Simulation summary

1. isolated Cu adatom at the B-type step (triangular microfacet) on Rh(111): transition-state theory on RPBE with PBEsol's prefactor (remark: the same calculation in r2SCAN+rVV10 missed its lab check on barriers; the prefactor is assumed, and may be tenfold off) rate constant k(25 °C) per path for descent of the step by the exchange mechanism 18 s⁻¹, rate constant k(100 °C) per path for descent of the step by the exchange mechanism 2900 s⁻¹, rate constant k(250 °C) per path for descent of the step by the exchange mechanism 990000 s⁻¹, rate constant k(400 °C) per path for descent of the step by the exchange mechanism 2.5e+07 s⁻¹